DFT results

compound  method  remark  log10 of the forward rate constant in s⁻¹ at 200 °C  log10 of the forward rate constant in s⁻¹ at 300 °C  log10 of the forward rate constant in s⁻¹ at 400 °C  log₁₀(k_−1/s⁻¹), reverse step, per site with θ = 1 for each reacting adsorbate, T = 300 °C
*AlH2Cl → *AlHCl + *H on the Al/Ir-terminated IrAl(110) facet  harmonic transition-state theory on optB88-vdW//rev-vdW-DF2  the same calculation in rev-vdW-DF2 missed its lab check on barriers; a bond is so stretched that an adsorbate may be little more than its pieces  13.0  13.1  13.1  10.1